tetragonal KAgMnF₄ (P4/mmm)
functional: PBE+U
maximum local spin moment: 4.650 Bohr magnetons

tetragonal GeSnTe₂ (P4/mmm)
functional: HLE17
calculated band gap Eg: 0.0 eV